- La6InAgZn4 in I4/mmm, +1.2% uniaxial strain along [001]: GGA-PBEsol atomic volume 26 Å³ per atom
- Al3In2PAs4 in I-4m2: PET-OMAD-S (machine-learned potential) atomic volume 24 Å³ per atom